Simulation summary

O-vacancy defect in a-In-Ga-Zn-O of metal composition In:Ga:Zn = 1:3:6 (atomic), sample #2, 154 atoms by DD-PBE0 + transition-state theory with r²SCAN prefactors (remark: a learned potential made the glass; not checked against measurements; corrected for the glass's own relaxation) => log₁₀(D / cm² s⁻¹) at 100 °C for EF = E_CBM, including trapping at q = 0 -32.1, log₁₀(D / cm² s⁻¹) at 200 °C for EF = E_CBM, including trapping at q = 0 -25.2, log₁₀(D / cm² s⁻¹) at 300 °C for EF = E_CBM, including trapping at q = 0 -20.7, log₁₀(D / cm² s⁻¹) at 400 °C for EF = E_CBM, including trapping at q = 0 -17.5
interstitial H in non-crystalline In-Zn oxide of metal ratio In:Zn = 1:2, sample #3, 156 atoms by HISS + transition-state theory with r²SCAN prefactors (remark: a learned potential made the glass; the activation energy is too high, to judge by measurements; the highest saddle's energy is only estimated) => common logarithm of the defect's diffusion coefficient in cm² s⁻¹, charge state +1, 100 °C -20.0, common logarithm of the defect's diffusion coefficient in cm² s⁻¹, charge state +1, 200 °C -16.0, common logarithm of the defect's diffusion coefficient in cm² s⁻¹, charge state +1, 300 °C -13.3, common logarithm of the defect's diffusion coefficient in cm² s⁻¹, charge state +1, 400 °C -11.4
oxygen vacancy in amorphous Ga–Zn–O (Ga:Zn = 1:1), sample #7, 162 atoms by DD-PBE0 + transition-state theory with r²SCAN prefactors (remark: a learned potential made the glass; not checked against measurements) => common logarithm of the defect's diffusion coefficient in cm² s⁻¹, charge state +2, 100 °C -25.7, common logarithm of the defect's diffusion coefficient in cm² s⁻¹, charge state +2, 200 °C -20.4, common logarithm of the defect's diffusion coefficient in cm² s⁻¹, charge state +2, 300 °C -16.9, common logarithm of the defect's diffusion coefficient in cm² s⁻¹, charge state +2, 400 °C -14.5
low-density amorphous InGaZnO₄ (4.75 g/cm³) with an O vacancy, sample #3, 168 atoms by DD-PBE0 + transition-state theory with r²SCAN prefactors (remark: a learned potential made the glass; not checked against measurements) => common logarithm of the defect's diffusion coefficient in cm² s⁻¹, charge state +2, 100 °C -23.0, common logarithm of the defect's diffusion coefficient in cm² s⁻¹, charge state +2, 200 °C -18.2, common logarithm of the defect's diffusion coefficient in cm² s⁻¹, charge state +2, 300 °C -15.0, common logarithm of the defect's diffusion coefficient in cm² s⁻¹, charge state +2, 400 °C -12.8
oxygen vacancy in amorphous In–Zn–O (In:Zn = 1:3), sample #4, 153 atoms by DD-PBE0 + transition-state theory with r²SCAN prefactors (remark: a learned potential made the glass; not checked against measurements) => log₁₀(D / cm² s⁻¹) at 100 °C for EF = E_CBM, including trapping at q = 0 -19.1, log₁₀(D / cm² s⁻¹) at 200 °C for EF = E_CBM, including trapping at q = 0 -15.4, log₁₀(D / cm² s⁻¹) at 300 °C for EF = E_CBM, including trapping at q = 0 -13.1, log₁₀(D / cm² s⁻¹) at 400 °C for EF = E_CBM, including trapping at q = 0 -11.6
oxygen vacancy in amorphous In–Ga–O (In:Ga = 1:5), sample #5, 180 atoms by HSE06 (relaxed in HSE06) + transition-state theory with r²SCAN prefactors (remark: a learned potential made the glass; not checked against measurements) => common logarithm of the defect's diffusion coefficient in cm² s⁻¹, charge state +2, 100 °C -21.3, common logarithm of the defect's diffusion coefficient in cm² s⁻¹, charge state +2, 200 °C -17.0, common logarithm of the defect's diffusion coefficient in cm² s⁻¹, charge state +2, 300 °C -14.3, common logarithm of the defect's diffusion coefficient in cm² s⁻¹, charge state +2, 400 °C -12.4
O-vacancy defect in a-In-Ga-Zn-O of metal composition In:Ga:Zn = 5:1:6 (atomic), sample #3, 162 atoms by HISS + transition-state theory with r²SCAN prefactors (remark: a learned potential made the glass; not checked against measurements; the highest saddle's energy is only estimated; corrected for the glass's own relaxation) => common logarithm of the defect's diffusion coefficient in cm² s⁻¹, charge state +2, 100 °C -22.2, common logarithm of the defect's diffusion coefficient in cm² s⁻¹, charge state +2, 200 °C -18.0, common logarithm of the defect's diffusion coefficient in cm² s⁻¹, charge state +2, 300 °C -15.3, common logarithm of the defect's diffusion coefficient in cm² s⁻¹, charge state +2, 400 °C -13.4
O-vacancy defect in a-In-Ga-Zn-O of metal composition In:Ga:Zn = 1:3:2 (atomic), sample #5, 168 atoms by DD-PBE0 + transition-state theory with r²SCAN prefactors (remark: a learned potential made the glass; not checked against measurements) => common logarithm of the defect's diffusion coefficient in cm² s⁻¹, charge state +2, 100 °C -23.7, common logarithm of the defect's diffusion coefficient in cm² s⁻¹, charge state +2, 200 °C -18.8, common logarithm of the defect's diffusion coefficient in cm² s⁻¹, charge state +2, 300 °C -15.7, common logarithm of the defect's diffusion coefficient in cm² s⁻¹, charge state +2, 400 °C -13.4
H_i in a-In-Ga-Zn-O (In:Ga:Zn = 5:1:3), sample #2, 168 atoms by HSE06 (relaxed in HSE06) + transition-state theory with r²SCAN prefactors (remark: a learned potential made the glass; the activation energy is too high, to judge by measurements) => common logarithm of the defect's diffusion coefficient in cm² s⁻¹, charge state +1, 100 °C -22.2, common logarithm of the defect's diffusion coefficient in cm² s⁻¹, charge state +1, 200 °C -17.5, common logarithm of the defect's diffusion coefficient in cm² s⁻¹, charge state +1, 300 °C -14.5, common logarithm of the defect's diffusion coefficient in cm² s⁻¹, charge state +1, 400 °C -12.4
O-vacancy defect in a-In-Ga-Zn-O of metal composition In:Ga:Zn = 1:1:2 (atomic), sample #2, 162 atoms by HSE06 + transition-state theory with r²SCAN prefactors (remark: a learned potential made the glass; not checked against measurements) => common logarithm of the defect's diffusion coefficient in cm² s⁻¹, charge state +2, 100 °C -19.9, common logarithm of the defect's diffusion coefficient in cm² s⁻¹, charge state +2, 200 °C -15.8, common logarithm of the defect's diffusion coefficient in cm² s⁻¹, charge state +2, 300 °C -13.3, common logarithm of the defect's diffusion coefficient in cm² s⁻¹, charge state +2, 400 °C -11.5
an O vacancy in amorphous In-Ga oxide (In:Ga = 1:2), 180-atom sample no. 6 by DD-PBE0 + transition-state theory with r²SCAN prefactors (remark: a learned potential made the glass; not checked against measurements; corrected for the glass's own relaxation) => common logarithm of the defect's diffusion coefficient in cm² s⁻¹, charge state +2, 100 °C -22.4, common logarithm of the defect's diffusion coefficient in cm² s⁻¹, charge state +2, 200 °C -17.8, common logarithm of the defect's diffusion coefficient in cm² s⁻¹, charge state +2, 300 °C -14.8, common logarithm of the defect's diffusion coefficient in cm² s⁻¹, charge state +2, 400 °C -12.7
oxygen vacancy in amorphous Ga–Zn–O (Ga:Zn = 2:1), sample #1, 168 atoms by HSE06 (relaxed in HSE06) + transition-state theory with r²SCAN prefactors (remark: a learned potential made the glass; not checked against measurements) => log₁₀(D / cm² s⁻¹) at 100 °C for EF = E_CBM, including trapping at q = 0 -33.6, log₁₀(D / cm² s⁻¹) at 200 °C for EF = E_CBM, including trapping at q = 0 -26.6, log₁₀(D / cm² s⁻¹) at 300 °C for EF = E_CBM, including trapping at q = 0 -22.1, log₁₀(D / cm² s⁻¹) at 400 °C for EF = E_CBM, including trapping at q = 0 -18.9
O-vacancy defect in a-In-Ga-Zn-O of metal composition In:Ga:Zn = 1:1:4 (atomic), sample #1, 156 atoms by HSE06 (relaxed in HSE06) + transition-state theory with r²SCAN prefactors (remark: a learned potential made the glass; not checked against measurements; the highest saddle's energy is only estimated) => log₁₀(D / cm² s⁻¹) at 100 °C for EF = E_CBM, including trapping at q = 0 -24.2, log₁₀(D / cm² s⁻¹) at 200 °C for EF = E_CBM, including trapping at q = 0 -19.4, log₁₀(D / cm² s⁻¹) at 300 °C for EF = E_CBM, including trapping at q = 0 -16.3, log₁₀(D / cm² s⁻¹) at 400 °C for EF = E_CBM, including trapping at q = 0 -14.1
O-vacancy defect in a-In-Ga-Zn-O of metal composition In:Ga:Zn = 3:1:2 (atomic), sample mean by DD-PBE0 + transition-state theory with r²SCAN prefactors (remark: a learned potential made the glass; not checked against measurements) => log₁₀(D / cm² s⁻¹) at 100 °C for EF = E_CBM, including trapping at q = 0 -21.3, log₁₀(D / cm² s⁻¹) at 200 °C for EF = E_CBM, including trapping at q = 0 -17.0, log₁₀(D / cm² s⁻¹) at 300 °C for EF = E_CBM, including trapping at q = 0 -14.3, log₁₀(D / cm² s⁻¹) at 400 °C for EF = E_CBM, including trapping at q = 0 -12.3
O-vacancy defect in a-In-Ga-Zn-O of metal composition In:Ga:Zn = 1:2:1 (atomic), sample #2, 171 atoms by HSE06 (relaxed in HSE06) + transition-state theory with r²SCAN prefactors (remark: a learned potential made the glass; not checked against measurements; corrected for the glass's own relaxation) => common logarithm of the defect's diffusion coefficient in cm² s⁻¹, charge state +2, 100 °C -18.7, common logarithm of the defect's diffusion coefficient in cm² s⁻¹, charge state +2, 200 °C -15.3, common logarithm of the defect's diffusion coefficient in cm² s⁻¹, charge state +2, 300 °C -13.1, common logarithm of the defect's diffusion coefficient in cm² s⁻¹, charge state +2, 400 °C -11.6
H_i in a-In-Ga-Zn-O (In:Ga:Zn = 2:1:1), sample #4, 171 atoms by r²SCAN + transition-state theory (remark: a learned potential made the glass; the activation energy is too high, to judge by measurements) => common logarithm of the defect's diffusion coefficient in cm² s⁻¹, charge state +1, 100 °C -16.5, common logarithm of the defect's diffusion coefficient in cm² s⁻¹, charge state +1, 200 °C -13.5, common logarithm of the defect's diffusion coefficient in cm² s⁻¹, charge state +1, 300 °C -11.6, common logarithm of the defect's diffusion coefficient in cm² s⁻¹, charge state +1, 400 °C -10.3
an O vacancy in amorphous Ga-Zn oxide (Ga:Zn = 5:1), 174-atom sample no. 1 by HSE06 (relaxed in HSE06) + transition-state theory with r²SCAN prefactors (remark: a learned potential made the glass; not checked against measurements; corrected for the glass's own relaxation; a lower path may be missing) => log₁₀(D / cm² s⁻¹) at 100 °C for EF = E_CBM, including trapping at q = 0 -34.8, log₁₀(D / cm² s⁻¹) at 200 °C for EF = E_CBM, including trapping at q = 0 -27.7, log₁₀(D / cm² s⁻¹) at 300 °C for EF = E_CBM, including trapping at q = 0 -23.1, log₁₀(D / cm² s⁻¹) at 400 °C for EF = E_CBM, including trapping at q = 0 -19.9
O-vacancy defect in a-In-Ga-Zn-O of metal composition In:Ga:Zn = 2:1:2 (atomic), sample #5, 161 atoms by DD-PBE0 + transition-state theory with r²SCAN prefactors (remark: a learned potential made the glass; not checked against measurements; corrected for the glass's own relaxation) => log₁₀(D / cm² s⁻¹) at 100 °C for EF = E_CBM, including trapping at q = 0 -22.5, log₁₀(D / cm² s⁻¹) at 200 °C for EF = E_CBM, including trapping at q = 0 -18.2, log₁₀(D / cm² s⁻¹) at 300 °C for EF = E_CBM, including trapping at q = 0 -15.5, log₁₀(D / cm² s⁻¹) at 400 °C for EF = E_CBM, including trapping at q = 0 -13.6
oxygen vacancy in amorphous In–Ga–O (In:Ga = 1:1), sample #7, 180 atoms by HSE06 + transition-state theory with r²SCAN prefactors (remark: a learned potential made the glass; not checked against measurements; corrected for the glass's own relaxation) => log₁₀(D / cm² s⁻¹) at 100 °C for EF = E_CBM, including trapping at q = 0 -19.6, log₁₀(D / cm² s⁻¹) at 200 °C for EF = E_CBM, including trapping at q = 0 -16.1, log₁₀(D / cm² s⁻¹) at 300 °C for EF = E_CBM, including trapping at q = 0 -13.8, log₁₀(D / cm² s⁻¹) at 400 °C for EF = E_CBM, including trapping at q = 0 -12.2
H_i in a-In-Ga-Zn-O (In:Ga:Zn = 3:1:1), sample mean by HSE06 (relaxed in HSE06) + transition-state theory with r²SCAN prefactors (remark: a learned potential made the glass; the activation energy is too high, to judge by measurements) => common logarithm of the defect's diffusion coefficient in cm² s⁻¹, charge state +1, 100 °C -18.5, common logarithm of the defect's diffusion coefficient in cm² s⁻¹, charge state +1, 200 °C -14.8, common logarithm of the defect's diffusion coefficient in cm² s⁻¹, charge state +1, 300 °C -12.4, common logarithm of the defect's diffusion coefficient in cm² s⁻¹, charge state +1, 400 °C -10.8
O-vacancy defect in a-In-Ga-Zn-O of metal composition In:Ga:Zn = 4:1:1 (atomic), sample #6, 174 atoms by HISS + transition-state theory with r²SCAN prefactors (remark: a learned potential made the glass; not checked against measurements) => log₁₀(D / cm² s⁻¹) at 200 °C for EF = E_CBM, including trapping at q = 0 -16.2, log₁₀(D / cm² s⁻¹) at 300 °C for EF = E_CBM, including trapping at q = 0 -13.4, log₁₀(D / cm² s⁻¹) at 400 °C for EF = E_CBM, including trapping at q = 0 -11.5
interstitial H in amorphous In-Ga-Zn oxide (In:Ga:Zn = 1:4:1), 174-atom sample no. 5 by r²SCAN + transition-state theory (remark: a learned potential made the glass; the activation energy is too high, to judge by measurements) => log₁₀(D / cm² s⁻¹) at 300 °C for EF = E_CBM, including trapping at q = -1 -14.0
O-vacancy defect in a-In-Ga-Zn-O of metal composition In:Ga:Zn = 3:2:1 (atomic), sample #7, 174 atoms by HSE06 (relaxed in HSE06) + transition-state theory with r²SCAN prefactors (remark: a learned potential made the glass; not checked against measurements) => common logarithm of the defect's diffusion coefficient in cm² s⁻¹, charge state +2, 100 °C -16.1, common logarithm of the defect's diffusion coefficient in cm² s⁻¹, charge state +2, 200 °C -13.1, common logarithm of the defect's diffusion coefficient in cm² s⁻¹, charge state +2, 300 °C -11.1, common logarithm of the defect's diffusion coefficient in cm² s⁻¹, charge state +2, 400 °C -9.7
oxygen vacancy in amorphous In–Zn–O (In:Zn = 2:1), sample #7, 168 atoms by HSE06 + transition-state theory with r²SCAN prefactors (remark: a learned potential made the glass; not checked against measurements; corrected for the glass's own relaxation) => common logarithm of the defect's diffusion coefficient in cm² s⁻¹, charge state +2, 100 °C -17.9, common logarithm of the defect's diffusion coefficient in cm² s⁻¹, charge state +2, 200 °C -14.5, common logarithm of the defect's diffusion coefficient in cm² s⁻¹, charge state +2, 300 °C -12.3, common logarithm of the defect's diffusion coefficient in cm² s⁻¹, charge state +2, 400 °C -10.8
O-vacancy defect in a-In-Ga-Zn-O of metal composition In:Ga:Zn = 4:2:3 (atomic), sample #2, 168 atoms by HSE06 (relaxed in HSE06) + transition-state theory with r²SCAN prefactors (remark: a learned potential made the glass; not checked against measurements) => common logarithm of the defect's diffusion coefficient in cm² s⁻¹, charge state +2, 100 °C -16.9, common logarithm of the defect's diffusion coefficient in cm² s⁻¹, charge state +2, 200 °C -13.6, common logarithm of the defect's diffusion coefficient in cm² s⁻¹, charge state +2, 300 °C -11.4, common logarithm of the defect's diffusion coefficient in cm² s⁻¹, charge state +2, 400 °C -9.8
H_i in a-In-Sn-Zn-O (In:Sn:Zn = 3:1:2), sample #1, 145 atoms by DD-PBE0 + transition-state theory with r²SCAN prefactors (remark: a learned potential made the glass; the activation energy is too high, to judge by measurements) => common logarithm of the defect's diffusion coefficient in cm² s⁻¹, charge state +1, 100 °C -17.9, common logarithm of the defect's diffusion coefficient in cm² s⁻¹, charge state +1, 200 °C -14.6, common logarithm of the defect's diffusion coefficient in cm² s⁻¹, charge state +1, 300 °C -12.5, common logarithm of the defect's diffusion coefficient in cm² s⁻¹, charge state +1, 400 °C -10.9
interstitial H in non-crystalline In-Zn oxide of metal ratio In:Zn = 5:1, sample #7, 174 atoms by DD-PBE0 + transition-state theory with r²SCAN prefactors (remark: a learned potential made the glass; the activation energy is too high, to judge by measurements) => common logarithm of the defect's diffusion coefficient in cm² s⁻¹, charge state +1, 100 °C -16.9, common logarithm of the defect's diffusion coefficient in cm² s⁻¹, charge state +1, 200 °C -13.9, common logarithm of the defect's diffusion coefficient in cm² s⁻¹, charge state +1, 300 °C -11.9, common logarithm of the defect's diffusion coefficient in cm² s⁻¹, charge state +1, 400 °C -10.5
O-vacancy defect in a-In-Ga-Zn-O of metal composition In:Ga:Zn = 10:1:1 (atomic), sample #1, 177 atoms by r²SCAN + transition-state theory (remark: a learned potential made the glass; not checked against measurements) => common logarithm of the defect's diffusion coefficient in cm² s⁻¹, charge state +2, 100 °C -16.9, common logarithm of the defect's diffusion coefficient in cm² s⁻¹, charge state +2, 200 °C -13.8, common logarithm of the defect's diffusion coefficient in cm² s⁻¹, charge state +2, 300 °C -11.7, common logarithm of the defect's diffusion coefficient in cm² s⁻¹, charge state +2, 400 °C -10.2
interstitial H in amorphous In2O3, 180-atom sample no. 4 by r²SCAN + transition-state theory (remark: a learned potential made the glass; the activation energy is too high, to judge by measurements) => common logarithm of the defect's diffusion coefficient in cm² s⁻¹, charge state +1, 100 °C -18.3, common logarithm of the defect's diffusion coefficient in cm² s⁻¹, charge state +1, 200 °C -14.7, common logarithm of the defect's diffusion coefficient in cm² s⁻¹, charge state +1, 300 °C -12.3, common logarithm of the defect's diffusion coefficient in cm² s⁻¹, charge state +1, 400 °C -10.6
O-vacancy defect in a-In-Ga-Zn-O of metal composition In:Ga:Zn = 2:1:3 (atomic), sample #7, 162 atoms by HSE06 + transition-state theory with r²SCAN prefactors (remark: a learned potential made the glass; not checked against measurements) => log₁₀(D / cm² s⁻¹) at 100 °C for EF = E_CBM, including trapping at q = 0 -20.2, log₁₀(D / cm² s⁻¹) at 200 °C for EF = E_CBM, including trapping at q = 0 -16.1, log₁₀(D / cm² s⁻¹) at 300 °C for EF = E_CBM, including trapping at q = 0 -13.5, log₁₀(D / cm² s⁻¹) at 400 °C for EF = E_CBM, including trapping at q = 0 -11.6
oxygen vacancy in amorphous In–Ga–O (In:Ga = 3:1), sample #7, 180 atoms by DD-PBE0 + transition-state theory with r²SCAN prefactors (remark: a learned potential made the glass; not checked against measurements) => common logarithm of the defect's diffusion coefficient in cm² s⁻¹, charge state +2, 100 °C -23.7, common logarithm of the defect's diffusion coefficient in cm² s⁻¹, charge state +2, 200 °C -19.4, common logarithm of the defect's diffusion coefficient in cm² s⁻¹, charge state +2, 300 °C -16.6, common logarithm of the defect's diffusion coefficient in cm² s⁻¹, charge state +2, 400 °C -14.6
oxygen vacancy in amorphous In–Ga–O (In:Ga = 2:1), sample #3, 180 atoms by r²SCAN + transition-state theory (remark: a learned potential made the glass; not checked against measurements) => common logarithm of the defect's diffusion coefficient in cm² s⁻¹, charge state +2, 100 °C -14.4, common logarithm of the defect's diffusion coefficient in cm² s⁻¹, charge state +2, 200 °C -11.4, common logarithm of the defect's diffusion coefficient in cm² s⁻¹, charge state +2, 300 °C -9.6, common logarithm of the defect's diffusion coefficient in cm² s⁻¹, charge state +2, 400 °C -8.3